First-principles data

| formula | symmetry | measured | theory | result |
|---|---|---|---|---|
| CrLaO3 | R-3c | - | r²SCAN+U | electric field gradient V_zz at La 8.42 ×10²¹ V/m²; asymmetry parameter η of the La EFG tensor 0.00; size of the La NMR quadrupolar coupling C_Q 41.9 MHz; highest nuclear quadrupole resonance frequency of lanthanum 8.99 MHz; electric field gradient V_zz at Cr 0.38 ×10²¹ V/m²; asymmetry parameter η of the Cr EFG tensor 0.00 |
| Ce6PuO12 | R-3 | - | r²SCAN+U | atomic volume 16 Å^3/atom |
| Zr2Hf2C3 | C2/m | - | r²SCAN | interband imaginary permittivity ε″ at 0.5 eV 21; interband imaginary permittivity ε″ at 0.75 eV 13; interband imaginary permittivity ε″ at 1 eV 14; interband imaginary permittivity ε″ at 1.25 eV 17; interband imaginary permittivity ε″ at 1.5 eV 17; interband imaginary permittivity ε″ at 2 eV 13 |
| CoCu4Ge2S7 | C2 | - | HSE06 | calculated minimum direct band gap 1.76 eV |
| VTl2RbCl5 | Immm | - | r²SCAN+U+rVV10 | atomic volume 29 Å^3/atom |
| Chevrel-phase Mo6TbS8 | - | - | r²SCAN | density of states at the Fermi level 0.38 per eV per atom |
| HfGaCl5 | C2/c | - | r²SCAN+rVV10 shifted to the HSE06 gap | refractive index in the long-wavelength limit 1.96; ion-clamped dielectric constant 3.84; RI at 589 nm 2.04; long-wavelength birefringence 0.103; birefringence at 589 nm 0.125; Abbe number 17 |
| hexagonal BiK3 | P63/mmc | - | r²SCAN+rVV10 | density of states effective mass for electrons 0.11 m0; conduction band effective density of states N_c at 300 K 9.5e+17 cm⁻³; energy distance from the lowest conduction band to the next 1.90 eV; hole mass 4.1 m0; density-of-states mass m_d* for holes 27 m0; effective density of states in the valence band at 300 K 3.5e+21 cm⁻³ |
| SnRhY2Si | C2/m | - | r²SCAN | reflectance (λ = 450 nm) 45 %; reflectance (λ = 550 nm) 45 %; reflectance (λ = 633 nm) 44 %; reflectance (λ = 650 nm) 44 % |
| Ca2Pd3P3 | Immm | - | r²SCAN | bulk elastic modulus 109 GPa |
| Ga5Gd3O12 garnet | - | Curie-Weiss temperature -2.3 K (garnet, single crystal, 5 to 20 K, magnetic susceptibility) | r²SCAN | T_CW -3.3 K |
| Ca2MgAu2 | C2/m | - | r²SCAN | real part ε_1 of the complex permittivity for 633 nm light -13; absorptive part ε_2 of the complex permittivity for 633 nm light 9.6 |
| LiCaPuF8 | C2 | - | HSE06 | calculated band gap 3.2 eV |
| Zr4CaSe8 | R-3m | - | HSE06 | calculated band gap 0.0 eV |
| GaPt3BaSi | Cmcm | - | r²SCAN | bare Drude plasma energy 4.41 eV; lowest of the three principal unscreened plasma energies 2.39 eV; ħω of the lowest plasmon 11.46 eV; total solar absorptance of an opaque surface 47 %; luminous transmittance of a 10 nm thick film 41 %; width of the photon-energy range with hyperbolic dispersion 0.00 eV |
| Fe3Ca2O8 | P-1 | - | r²SCAN+U | Fe–O nearest-neighbor distance 1.85 Å; Ca–O nearest-neighbor distance 2.29 Å |